Task: estimate the optB88-vdW//rev-vdW-DF2 result for an adlayer of CN on Al/Ni-terminated NiAl(110) (0.94 nm² cell) (remark: not checked against measurements; may be far too high, as forms that rebuild the surface were set aside).
Answer: adsorbate formation energy, averaged over all adsorbates at 12.8/nm², with respect to CH4(g), NH3(g) and H2(g) 3.16 eV

Q: What does RPBE//rev-vdW-DF2 give for OH on Al3Sc(111) with mixed Al/Sc termination (1.16 nm² cell) (remark: not checked against measurements)?
A: The average formation energy per adsorbate with respect to H2O and H2 gases, 0.9 adsorbates/nm² is -1.02 eV, the average formation energy per adsorbate with respect to H2O and H2 gases, 3.4 adsorbates/nm² is -0.97 eV, the average formation energy per adsorbate with respect to H2O and H2 gases, 6.9 adsorbates/nm² is -0.96 eV, the average formation energy per adsorbate with respect to H2O and H2 gases, 10.3 adsorbates/nm² is -0.91 eV and the average formation energy per adsorbate with respect to H2O and H2 gases, 13.8 adsorbates/nm² is -0.82 eV.